When Na4AuCl3 (Pm-3m) is calculated with PET-MAD-S 1.6 (machine-learned potential), the shear modulus (Hill average) is 12.40 GPa, the Young's modulus (Hill average) is 32.07 GPa, the elastic constant C11 is 55.09 GPa, the elastic constant C12 is 11.16 GPa, the elastic constant C44 is 8.29 GPa and the Poisson's ratio (Hill average) is 0.293.
We ran HSE06 hybrid DFT on Ta2O5 (Pmmn) (at 5 GPa) and found that its lattice constant a is 3.808 Å, its lattice constant b is 12.93 Å, its lattice constant c is 3.831 Å, its density is 7.778 g/cm³, its mean distance to the nearest neighbour is 1.916 Å and its shortest distance from Ta to its first shell of neighbours is 1.886 Å. As measured, Ta2O5 (rhombic) at ambient pressure has a density of 8.2 g/cm³.
We ran r2SCAN+D3(BJ) on Mg2H2O3 (P-3m1) and found that its volume is 8.3 Å³ per atom.
When wurtzite cadmium oxide (+1.5% (10-10) biaxial strain) is calculated with DFT (PBEsol), the energy relative to the unstrained cell is 1.638 meV/atom and the mean in-plane stress, positive in tension is 1.148 GPa.